| formula | space group | system | method | nearest-neighbor distance of V at the dislocation core [angstrom] | q_Löwdin(V) at the dislocation core [e] | distance of the lowest-energy site from the dislocation core centre [angstrom] | excess Voronoi volume of its most stable site in the clean dislocation core [%] |
|---|---|---|---|---|---|---|---|
| elemental tantalum | Im-3m | substitutional V on the Ta site at the 1/2⟨111⟩ edge dislocation, 1/2⟨111⟩(110) slip system, dislocation line along ⟨112⟩, one defect every 8.0 Å along the dislocation | GGA-PBEsol | 2.47 | 0.34 | 1.2 | -3.2 |